Computed values

Q: What does MACE-MPA-0 (machine-learned potential) give for Al₃Mn₂Ni (P4/mmm)?
A: The formation energy is -0.4 eV/atom.

Q: What does DFT-PBEsol give for Co₃Fe₂Ga (P3̄m1)?
A: The formation energy is -0.2 eV/atom.

Task: estimate the DFT (LDA) result for K4CdBi2 (R-3m) (remark: doubtful: it includes the strain energy of another functional's geometry).
Answer: formation energy -0.4 eV/atom

Task: estimate the SevenNet-l3i5 (machine-learned potential) result for ScHfZn2 (P4/mmm).
Answer: formation energy -0.3 eV/atom

Q: What does DFT-r2SCAN give for CoSi₂Zr₃ (Pnma)?
A: The formation energy is -0.8 eV/atom.

Q: What does DFT-r2SCAN give for IMgSbSe₂ (C2/m)?
A: The formation energy is -0.9 eV/atom.

Q: What does PET-MAD-S 1.6 (machine-learned potential) give for Be₃CdTe₄ (I4̄2m)?
A: The formation energy is -0.5 eV/atom.

Q: What does DFT-PBEsol give for Sr4Al2Ge2BiAs (Pm)?
A: The formation energy is -0.6 eV/atom.

Task: estimate the DFT-r2SCAN result for ordered In₀.₅Al₀.₂₅Ga₀.₂₅Se (Pm) (remark: doubtful: it includes the strain energy of another functional's geometry).
Answer: formation energy -0.6 eV/atom

Q: What does DFT-r2SCAN give for ordered GaP₀.₂Sb₀.₈ (Imm2)?
A: The formation energy is -0.3 eV/atom.

Task: estimate the r2SCAN+SOC result for LaPdRuSi₂ (I4̄m2) (remark: doubtful: it includes the strain energy of another functional's geometry).
Answer: formation energy -0.9 eV/atom

Task: estimate the PET-OMat-S (machine-learned potential) result for ordered Ta₀.₅Nb₀.₅CrMo₄ (C2/m).
Answer: formation energy 0.0 eV/atom